Computed values

## hexagonal CaAl12O19 (CA6) (P63/mmc), neutral V(O) defect, oxygen-rich environment
r2SCAN results
defect formation enthalpy ΔHf: 6.8 eV